Simulation summary

tetragonal Rb5K2Te3 in I4/mmm, #139
functional: r²SCAN+rVV10
ΔE_f: -1.05 eV atom⁻¹

triclinic Li5P3O4N4 in P1, #1
functional: r²SCAN
ΔE_f: -1.77 eV atom⁻¹

tetragonal RbAg3O2 in I-4m2, #119
functional: r²SCAN
ΔE_f: -0.41 eV atom⁻¹

tetragonal Ti2W3Ru3 in P4/mmm, #123
functional: r²SCAN
ΔE_f: -0.32 eV atom⁻¹

RbK4As2 in R-3m
functional: r²SCAN+rVV10
ΔE_f: -0.45 eV atom⁻¹

CuGaBr4 in P-42c
functional: PBE
ΔE_f: -0.67 eV atom⁻¹

cubic dipotassium disilicate in I2_13, #199
functional: r²SCAN
ΔE_f: -2.65 eV atom⁻¹
expt.: K2Si2O5 (phase not stated): formation enthalpy = -2508.7 kJ/mol, or -2.889 eV/atom (298 K)

rhombohedral Cs2LiAl3F12 in R-3m, #166
functional: PBE
ΔE_f: -3.36 eV atom⁻¹

LiAlPo2 in I-42d
functional: HSEsol
ΔE_f: -0.59 eV atom⁻¹

Sillén-type BaBiO2Br in Cmcm, #63
functional: HSEsol
ΔE_f: -2.05 eV atom⁻¹

monoclinic iron(II) diphosphate in P2_1/c, #14
functional: r²SCAN+U
ΔE_f: -2.23 eV atom⁻¹

hexagonal Ba3ZrSe5 in P6_3/mcm, #193
functional: r²SCAN+rVV10
ΔE_f: -2.06 eV atom⁻¹